Computed values

When the etch step (*O)2Si(OH)2 + HF(g) + NH3(g) → (*O)2SiF(OH) + H2O(g) + NH3(g) (HF replacing OH, with NH3 as the proton's relay) on α-quartz SiO2(0001) with 9.7 geminal OH groups per nm² (1.44 nm^2 surface supercell) is calculated with r2SCAN+rVV10 (remark: not checked against measurements; a proton is already shared or passed in the adsorbed state), the coadsorption energy of the two molecules before reaction (negative = bound) is -1.43 eV.